* Zn/Si co-substituted wurtzite AlN with cation-site fractions of 8.33% Zn and 8.33% Si, (0001) epitaxial film, biaxial strain of -2%, alloy modelled by one Al40Zn4Si4N48 SQS, spatially uniform P reversal passing through hexagonal BN-like layers: r²SCAN (remark: the same calculation in r2SCAN+rVV10 missed its lab check; real films switch at far lower fields) intrinsic coercive field from the maximum slope of the switching path, forward 48.8 MV/cm, intrinsic Ec from the steepest slope of the path (backward) 49.0 MV/cm
* gaseous Ru(allyl)2(CO), name: bis(allyl)(carbonyl)ruthenium: ωB97M-V//ωB97X-D3(BJ) energy change on structural relaxation of the cation after vertical ionization -1.11 eV, anion energy change on optimisation from the neutral molecule's geometry -0.33 eV
* wurtzite AlN, Ta dopant on an Al site, uncharged, 2 unpaired e⁻: GGA-PBEsol d_Ta–N (3 nearest N) 2.02 Å, Ta–N stretching force constant for the 3 nearest N neighbors 15.6 eV/Å², 4th shortest Ta–N interatomic distance 2.20 Å, Ta–N stretching force constant for the 4th nearest N atom 6.9 eV/Å²
* reaction Al(CH3)BrCl* → AlBrCl* + CH3* on Al-terminated γ-TiAl(110): RPBE//rev-vdW-DF2 activation barrier relative to the adsorbed reactant 0.38 eV, energy of the activated complex relative to the reactant in the gas phase -0.59 eV
* α-SnO, Cl dopant on an O site, Δμi = 0 for all elements, relative to the elemental phases: HSE (remark: an unsure finite-size correction; not checked against measurements) formation energy ΔEf with the Fermi level at the center of the bandgap 3.44 eV, q minimizing the formation energy E_f(q) at EF = Eg/2 above the VBM 1 e, ΔEf(q = +1) with the Fermi energy at the VBM 3.27 eV
* tetragonal rutile SnO2, W dopant on a Sn site, defects of charge +2 at 1 × 10²⁰ cm⁻³, no scattering by free electrons or holes: HSE06 (partly with r²SCAN force constants) + T-matrix and Boltzmann transport (remark: the same calculation in r2SCAN missed its lab check on dopants that give free carriers; the defect's scattering is probably a little low; the change in the bonds probably reaches beyond the atoms calculated) average phonon-defect scattering rate at 1.5 THz 2.0 ns⁻¹, average phonon-defect scattering rate at 2 THz 50 ns⁻¹, average phonon-defect scattering rate at 3 THz 88 ns⁻¹, average phonon-defect scattering rate at 4 THz 75 ns⁻¹, average phonon-defect scattering rate at 6 THz 67 ns⁻¹, average phonon-defect scattering rate at 8 THz 110 ns⁻¹
* dissociation of an isolated GeFCl molecule into GeF and Cl⁻ upon capture of a free electron: r²SCAN-D4//ωB97X-D3(BJ) (remark: not checked against measurements) 0 K thermochemical threshold energy 0.71 eV
* amorphous In-Ga mixed oxide with a molar In-to-Ga ratio of 3:1, O atom (bonded to 2 In and 1 Ga; 3.30 Å from the defect) at an O vacancy (charge +2; the missing O was bonded to 2 In and 1 Ga; nearest metals In at 2.5 Å, In at 2.6 Å, Ga at 2.9 Å, Ga at 3.1 Å and In at 3.5 Å): HSE06 on r²SCAN geometries (remark: such values missed their lab check; a learned potential made the glass) ¹⁷O quadrupole coupling C_Q (eQV_zz/h) 3.78 MHz
* the aqueous cleavage of the Si-Si bond of Si(OH)3-SiH3 (a cluster model of silicon) by HF, 1 further explicit water, etchant at 1 mol/L, associative path: DLPNO-CCSD(T)/CBS//B3LYP-D4 plus ωB97M-V/SMD solvation (remark: this method missed its lab check) Gibbs free energy of activation ΔG‡ at 25 °C for the greatest climb from the reactants or any previously reached minimum 106.2 kJ mol⁻¹, log10(k_Eyring/s⁻¹) per bond at 25 °C with 1 mol/L etchant -5.8
* Ir(111), with a quarter layer of O in fcc hollows (2×2), intact adsorbed (1,3-cyclohexadiene)(methylcyclopentadienyl)iridium, coverage 0.98 per nm²: r²SCAN on r²SCAN+rVV10 geometries work function after adsorption 3.59 eV
* clean ruthenium (0001) surface, (cyclopentadienyl)tris(dimethylamido)hafnium adsorbed on a full inhibitor layer of HCOOH (bound by HCOOH → CHO2* + ½ H2; 7.6 per nm²), less one molecule per cell,, lateral cell area: 1.57 nm²: r²SCAN+rVV10 shortest distance from the molecule's Hf to an inhibitor's H 2.98 Å, z-position of the precursor Hf relative to the top heavy atom of the undisturbed layer 3.8 Å, sum of the Bader net atomic charges over the adsorbed molecule 0.03 e
* gas-phase dissociative electron attachment e⁻ + YMe3 → YMe2 + CH3⁻: PBE0-D3(BJ)//ωB97X-D3(BJ) (remark: not checked against measurements) 0 K thermochemical threshold energy 2.76 eV